| Crystal | Space group | Method | Remark | Result |
|---|---|---|---|---|
| Cu₂In intermetallic | Pnma | PBEsol | - | V/N 14.4 Å³/atom |
| LaSb (lanthanum antimonide) | F4̄3m | HSE06 | doubtful: it includes the strain energy of another functional's geometry | relative energy E_rel (reference: Pm3̄m structure) 237.2 meV/atom |